Simulation summary

With MS2, we obtain for VZrN2 (P-6m2) (remark: doubtful: it includes the strain energy of another functional's geometry) a ΔHf of -1.3 eV per atom.
With MACE-MPA-0 (machine-learned potential), we obtain for Mg3Zn5O8 (P3m1) (P3m1 order with 12% unlike pairs) a ΔHf of -2.0 eV per atom.
With MS2, we obtain for Sn2BaCaO6 (P4/mmm) a ΔHf of -2.4 eV per atom.
With MACE-MPA-0 (machine-learned potential), we obtain for ZnPd2Ni (P4/mmm) a ΔHf of -0.3 eV per atom.
Calculations on Zn9Co6GdCa2 (P6/mmm) with PBE+U yield a ΔHf of -0.2 eV per atom.
With DFT-PBE, we obtain for Bi2VAsO8 (I-4) a ΔHf of -1.6 eV per atom.
Calculations on Pb2Hg4S3Te3 (P3m1) with PET-MAD-S 1.6 (machine-learned potential) yield a ΔHf of -0.3 eV per atom.
With PET-OMAD-S+D3(BJ) (machine-learned potential), we obtain for Sb2SeTe2 (R3m) a ΔHf of -0.2 eV per atom.
With DFT (LDA), we obtain for AgCuPtSn (F-43m) a ΔHf of -0.1 eV per atom.
Calculations on BiHfBaNaO6 (P42/mmc) with DFT-PBE yield a ΔHf of -2.2 eV per atom.
Calculations on ordered SnS0.25Se0.75 (P4/mmm) with DFT-PBEsol yield a ΔHf of -0.4 eV per atom.
Calculations on Y2Ge2O5 (P-3m1) with rVV10 yield a ΔHf of -2.3 eV per atom.